First-principles data

[HSE06 hybrid DFT] wolframite-type InVO4 [P2/c], (001) surface, 4.9 Å film: VBM depth below vacuum = 9.18 eV
[vdW-DF2] Al₃PtRu₄Ti₂(112̄0) [R3m], thickness t = 6.4 Å (remark: doubtful: it includes the strain energy of another functional's geometry): γ_surf = 1.80 J/m^2
[r2SCAN meta-GGA] B2 CdLu(110), thickness t = 7.7 Å: work function Φ = 3.96 eV
[DFT (PBEsol)] NbV2 [P63/mmc], (10-10) surface, 4.4 Å film: electronic density of states near the Fermi level (within about 0.2 eV) = 1.760 states/eV per atom
[HSE06 hybrid DFT] Mn₂La₃Sb₃O₁₄ [R3̄m], Bi-on-Sb substitution, sublattice concentration 1/6: theoretical maximum gap around the Fermi energy = 1.882 eV, theoretical E_gap (HOMO-LUMO) = 1.882 eV, total magnetic moment per cell = 18 μB, maximum local spin moment = 4.458 μB
[r2SCAN meta-GGA] Al₂In₂AsSb₃ [C2], Zn-on-In substitution, sublattice concentration 1/8: length of lattice vector a = 8.752 angstrom, unit-cell parameter b = 12.46 angstrom, cell parameter along the c axis = 6.207 angstrom, mean dopant–neighbour distance over the 4 closest atoms = 2.603 angstrom, volumetric strain based on volume per atom = -1.463 %
[DFT (PBEsol)] Cd₄NaP₃(112̄0) [R3̄m], thickness t = 10.8 Å: γ_surf = 0.61 J/m^2
[r2SCAN+SOC] Mo₈WNb₃(001) [Immm], thickness t = 4.7 Å: electronic density of states near the Fermi level (within about 0.2 eV) = 1.534 states/eV per atom
[HSE06 hybrid DFT] Al7PSb6 [I-4m2], neutral P-on-Al antisite (site 1 of 4), 28-atom cell, from the pure elements (remark: doubtful: it includes the strain energy of another functional's geometry): formation enthalpy = 2.41 eV
[N12] Ni₆SbTe₂ [I4mm], Br-on-Te substitution (8-fold site), sublattice concentration 1/8: electronic density of states near the Fermi level (within about 0.4 eV) = 0.747 states/eV per atom
[DFT (PBEsol)] Al₅Ni₂Rh₂Ir(110) [P4/mmm], thickness t = 4.2 Å: electronic density of states near the Fermi level (within about 0.2 eV) = 0.535 states/eV per atom
[DFT (PBEsol)] Y2NiGe, (010) film, about 8 Å thick (on the ordered crystal's own axes): electronic density of states near the Fermi level (within about 0.2 eV) = 0.537 states/eV per atom
[HSE12] hexagonal ZrO(101̄1), thickness t = 10.4 Å: work function Φ = 3.09 eV
[HSE06 hybrid DFT] Mo₂W₂Nb₃(101̄1) [R3̄m], thickness t = 3.8 Å (remark: doubtful: it includes the strain energy of another functional's geometry): γ_surf = 3.40 J/m^2
[HSE06 hybrid DFT] Sc₂C₃N₆ [C2/m]: theoretical maximum gap around the Fermi energy = 2.902 eV, theoretical E_gap (HOMO-LUMO) = 2.902 eV
[AM05] AuPd₃La₂As₄ [P4̄m2], neutral O interstitial defect, supercell of 30 atoms: electronic density of states near the Fermi level (within about 0.4 eV) = 0.343 states/eV per atom
[DFT (PBEsol)] Sn₃HfZn₄O₁₂ [P1̄] (remark: doubtful: the cell and its end members may not have kept one structure): mixing energy relative to ZnHfO₃ and ZnSnO₃ in the Pnma structure = -0.115 meV per atom
[GAM] Ni₂CoTi₂Si₁₀ [R3̄m]: electronic density of states near the Fermi level (within about 0.4 eV) = 0.308 states/eV per atom
[MACE-MPA-0 (machine-learned potential)] Ga2O3 [R3m], neutral O vacancy (site 2 of 3), 35-atom cell, Ga-rich: formation enthalpy = 0.58 eV
[optB88-vdW] SnI₂ [C2/m], two-dimensional structure, 1 layer thick: theoretical energy band gap = 2.05 eV; vs measured: bulk SnI2 (C2/m): band gap 2.4 eV
[DFT (PBEsol)] NiLaGe(112̄0) [P6₃/mmc], thickness t = 4.1 Å: electronic density of states near the Fermi level (within about 0.2 eV) = 1.489 states/eV per atom
[WC] Au₃LaSr(001) [Cmcm], thickness t = 6.9 Å: electronic density of states near the Fermi level (within about 0.2 eV) = 0.775 states/eV per atom
[DFT (PBEsol)] Pt₂CoZr(100) [I4/mmm], thickness t = 3.9 Å: total magnetic moment per atom = 0.29 μB per atom
[r2SCAN meta-GGA] VSnS4 [P21/c], (001) surface, 12.4 Å film (remark: doubtful): work function Φ = 5.08 eV